Computed values

With SevenNet-0 (machine-learned potential), we obtain for trigonal MgZnNF [#156] a lowest zone-centre optic mode frequency (negative when imaginary) of -63.02 cm^-1.

Calculations on LiCrAsI [P3m1] with PBEsol+U yield a lowest zone-centre optic mode frequency (negative when imaginary) of 84.81 cm^-1.

With PET-OMat-S (machine-learned potential), we obtain for Ni4SiGe3 [P21/m] a lowest zone-centre optic mode frequency (negative when imaginary) of 73.84 cm^-1.

Calculations on rhombohedral gallium magnesium indium oxide (GaMgInO₄) [#160] with PBEsol yield a lowest zone-centre optic mode frequency (negative when imaginary) of 98.83 cm^-1.

With MACE-MPA-0 (machine-learned potential), we obtain for tetragonal Ca₂ZrTiO₄S₂ [#107] a lowest zone-centre optic mode frequency (negative when imaginary) of 136.6 cm^-1.

With r2SCAN, we obtain for monoclinic tin silicide (SnSi₇) [#6] a lowest zone-centre optic mode frequency (negative when imaginary) of 57.92 cm^-1.

Calculations on hexagonal close-packed ruthenium with PBEsol yield a lowest zone-centre optic mode frequency (negative when imaginary) of 202.6 cm^-1.

Calculations on rhombohedral sodium indium fluoride (NaInF₄) [#166] with SevenNet-0 (machine-learned potential) yield a lowest zone-centre optic mode frequency (negative when imaginary) of 106.0 cm^-1.

With r²SCAN+D3(BJ)-ATM, we obtain for orthorhombic AlNbO₄ (aluminum niobate) [#60] a lowest zone-centre optic mode frequency (negative when imaginary) of 93.40 cm^-1, a relative permittivity εr (electronic contribution, averaged over directions) of 5.015 and an orientationally averaged refractive index in the long-wavelength limit of 2.239.

Calculations on tetragonal lithium strontium tantalum sulfide (Li₂SrTa₂S₇) [#139] with PET-OMAD-S (machine-learned potential) yield a lowest zone-centre optic mode frequency (negative when imaginary) of -86.80 cm^-1.

With PBE, we obtain for cubic intermetallic CoZnAl [#216] a lowest zone-centre optic mode frequency (negative when imaginary) of 225.1 cm^-1.

With PBE, we obtain for rhombohedral Hg₅Se₂Te₃ [#160] (biaxial ε∥ = +3%, (001) plane) a lowest zone-centre optic mode frequency (negative when imaginary) of 15.11 cm^-1.